DFT results

a vacuum-separated ZrO2 (100) slab containing 6 cation planes and constructed from the non-centrosymmetric orthorhombic structure (space group Pca2_1) (polar axis c, 1×2 cell, bare, doped with 2 Sc for Zr and 1 O vacancy per 51 Å² cell, dopants in the middle layers) was studied in r2SCAN+rVV10 (remark: not checked against measurements), where its mean Sc ECoN equals 5.55, its average length of the bonds formed by scandium equals 2.096 Å, its average Bader charge of Sc equals 2.09 e, its d_min(Sc–Sc) equals 3.72 Å, its closest Sc-to-O-vacancy distance equals 2.24 Å and its mean Δ(bond vector) far from dopants equals 0.14 Å.